HSE gives Ba_Mg in MgZn3Se4 in P-43m (ordered alloy) (remark: this charge state isn't settled) a d_NN(Ba–Se) at q = +1 of 2.94 Å, a Ba displacement from the ideal lattice site, charge state +1 of 0.66 Å, a d_NN(Ba–Se) at q = 0 of 2.97 Å and a Ba displacement from the ideal lattice site, charge state 0 of 0.10 Å. r2SCAN+rVV10 predicts that Ba_Mo in 2H-molybdenum diselenide in P6_3/mmc (remark: this charge state isn't settled) has a d_NN(Ba–Se) at q = 0 of 2.82 Å, a Ba displacement from the ideal lattice site, charge state 0 of 0.53 Å, a d_NN(Ba–Se) at q = -1 of 2.85 Å, a Ba displacement from the ideal lattice site, charge state -1 of 0.36 Å, a d_NN(Ba–Se) at q = -2 of 2.89 Å and a Ba displacement from the ideal lattice site, charge state -2 of 0.01 Å.